Calculated properties

At the DD-PBE0 on HSE06 geometries level, C on O's site next to a vacancy of O in monoclinic ZrO2 in P21/c (charge -1, spin 1/2, on the O site with 4 Zr at a mean 2.21 Å and the O site with 3 Zr at a mean 2.09 Å, about C1 symmetry, nucleus: Zr with 5 O at 2.07 to 2.32 Å and 1 C at 2.10 Å, 3.47 Å from the atom with the most spin) (remark: hardly checked against measurements for such a metal; much of the isotropic part may be the PAW potential's error; the isotropic part is numerically unsure by about 3 MHz; the orbital term is left out, and may be large; the isotropic part lacks core polarization) shows an isotropic hyperfine parameter a for zirconium-91 of -0.85 MHz.
At the r2SCAN on HSE06 geometries level, the point defect N$_\text{O}$ in ZrHfO$_4$ in #7 (polar orthorhombic phase, Hf and Zr in alternate (001) planes, charge +2, spin 1/2, on the O site with 2 Hf and 1 Zr at a mean 2.11 Å, about C1 symmetry, nucleus: Zr with 6 O at 2.05 to 2.23 Å and 1 N at 2.22 Å, 2.22 Å from the atom with the most spin) (remark: the isotropic part is numerically unsure by about 3 MHz; the isotropic part lacks core polarization; in a test radical the isotropic part was over 25% off the all-electron value) shows an isotropic hyperfine parameter a for zirconium-91 of 7.77 MHz.